First-principles data

r2SCAN+rVV10 predicts that melt-quenched amorphous 33.3In2O3·40SiO2·26.7ZnO (remark: a learned potential made the glass; this method failed its lab check; its conductivities tend to be low) has a κ at 300 K in the Allen-Feldman model of 0.643 W/m-K and a thermal diffusivity α at 300 K of 0.276 mm²/s.
r2SCAN+rVV10 gives amorphous Al61Zr25Ti14 oxide (remark: a learned potential made the glass; this method failed its lab check; its conductivities tend to be low) a κ at 300 K in the Allen-Feldman model of 1.19 W/m-K and a thermal diffusivity α at 300 K of 0.478 mm²/s.
r2SCAN+rVV10 gives amorphous Sb34Se66 (remark: a learned potential made the glass; this method failed its lab check; its conductivities tend to be low) a κ at 300 K in the Allen-Feldman model of 0.169 W/m-K and a thermal diffusivity α at 300 K of 0.127 mm²/s.
r2SCAN+rVV10 predicts that melt-quenched amorphous B47N41H12 (mass density 2.816 g cm⁻³) (remark: a learned potential made the glass; the glass is under strong stress; this method failed its lab check; its conductivities tend to be low) has a κ at 300 K in the Allen-Feldman model of 1.89 W/m-K and a thermal diffusivity α at 300 K of 0.799 mm²/s.
r2SCAN+rVV10 predicts that melt-quenched amorphous Si19C53O9H19 (mass density 2.348 g cm⁻³) (remark: a learned potential made the glass; this method failed its lab check; its conductivities tend to be low) has a κ at 300 K in the Allen-Feldman model of 1.00 W/m-K and a thermal diffusivity α at 300 K of 0.525 mm²/s.
r2SCAN+rVV10 predicts that melt-quenched amorphous Ge19Se49S32 (remark: a learned potential made the glass; this method failed its lab check; its conductivities tend to be low) has a κ at 300 K in the Allen-Feldman model of 0.127 W/m-K and a thermal diffusivity α at 300 K of 0.0985 mm²/s.
r2SCAN+rVV10 predicts that melt-quenched amorphous 52.5HfO2·38.3SiO2·9.3Al2O3 (remark: a learned potential made the glass; this method failed its lab check; its conductivities tend to be low) has a κ at 300 K in the Allen-Feldman model of 0.700 W/m-K and a thermal diffusivity α at 300 K of 0.311 mm²/s.
r2SCAN+rVV10 predicts that melt-quenched amorphous 88SiO2·12TiO2 (remark: a learned potential made the glass; the cells have voids; this method failed its lab check; its conductivities tend to be low) has a κ at 300 K in the Allen-Feldman model of 0.902 W/m-K and a thermal diffusivity α at 300 K of 0.525 mm²/s.